DFT results

We ran r²SCAN on the (211) facet of GaInZnGeAs₄ (I-4) and found that its surface energy σ is 0.7 J/m2.
We ran HSE06, on the structure from r²SCAN+U, of the electrons alone, at long wavelengths on CuGdLaO₄ (Pbcm) and found that its refractive index n is 2.170 and its Δn is 0.144.
We ran r²SCAN on Fe₂MoSi₅ (P-4n2) and found that its ΔHf is -0.2 eV per atom.
We ran Boltzmann equation in r²SCAN on CsLuSeO₃I₂ (P2₁/m) (temperature: 300) and found that its average lattice thermal conductivity at 300 K (r2SCAN) is 0.66 W m⁻¹ K⁻¹, its r2SCAN BTE phonon thermal conductivity κph in the direction of poorest heat conduction at 300 K is 0.33 W m⁻¹ K⁻¹, its lattice thermal conductivity anisotropy ratio κ_max/κ_min at 300 K (BTE, r2SCAN) is 2.70, its average relative linewidth ⟨Γ/ω⟩ at 300 K from the r2SCAN phonon Boltzmann equation is 3.80 % and its off-diagonal fraction κOD/κL at 300 K (BTE, r2SCAN) is 18.00 %.